Computed values

Formula, Space group, System, Theory, Remark, Result, measured
LuBrI2, P21/m, -, HSE06+D3(BJ), -, cell volume per atom 34.3 Å³/atom, -
L10 FePt, P4/mmm, on the lattice of RuPt, DFT (PBEsol), without LO-TO splitting, highest-frequency Γ mode without LO–TO splitting 202 cm-1, -
Ca2STe, P4/mmm, -, DFT (r2SCAN), -, cell volume per atom 28.2 Å³/atom, -
CsLiSeO4, F-43m, -, DFT (PBEsol), -, cell volume per atom 19.3 Å³/atom, -
anti-ThCr2Si2-type Gd2BiO2, -, -2% isotropic strain within the (001) plane, DFT (r2SCAN), -, wavenumber of the lowest-lying optical phonon at the Brillouin zone centre (negative if imaginary) 59.72 cm-1, -
Hf2CS, R3m, -, OFR2, -, cell volume per atom 14.6 Å³/atom, -
Cs4AuBr2Cl, P2/m, -, mBEEF, -, calculated energy gap 3.82 eV, -
Ca3ZnO4, Pm, -, LMBJ, -, me* 0.54 m_0, -
In4GaPSb4, R3m, -, DFT (PBEsol), -, electronic DOS in a window of about ±0.2 eV centered on the Fermi energy 0.044 states/eV per atom; arithmetic mean of the Voigt and Reuss shear moduli 23.00 GPa; Hill Young's modulus EH 59.38 GPa; single-crystal elastic constant C11 80.75 GPa; single-crystal elastic constant C12 31.81 GPa; single-crystal elastic constant C13 27.61 GPa, -
MgNi2Al, P4/mmm, -, HISS, -, bulk modulus K 124 GPa, -
Fe9Ge, C2/m, -, DFT (PBEsol), -, wavenumber of the lowest-lying optical phonon at the Brillouin zone centre (negative if imaginary) 140.4 cm-1, -
burnt lime, -, -0.8% isotropic strain within the (111) plane, DFT (PBEsol), -, wavenumber of the lowest-lying optical phonon at the Brillouin zone centre (negative if imaginary) 280.8 cm-1; mean high-frequency relative permittivity 3.861; long-wavelength refractive index n∞ averaged over polarisation directions 1.965; ne − no 0.006, "unstrained CaO (Fm-3m): electronic permittivity = 3.28 (square of refractive index); unstrained CaO (lime, Fm-3m): refractive index = 1.84 (average index)"